| crystal | system | functional | remark | result |
|---|---|---|---|---|
| clean Ru(0001) | reaction [C4H7O]* + HfI4 → I* + [C4H7O]HfI3* at a full inhibitor layer of butanal (bound by butanal → C4H7O* + ½ H2; 3.8 per nm²), 1.57 nm² cell | rev-vdW-DF2//r2SCAN+rVV10 | not checked against measurements | ΔE, separated reactants → adsorbed products -1.45 eV |
| *CH2NH → *CHNH + *H over Mo(110) | - | r2SCAN+rVV10//rev-vdW-DF2 | not checked against measurements | energy change of the surface reaction, each species adsorbed on its own -0.72 eV |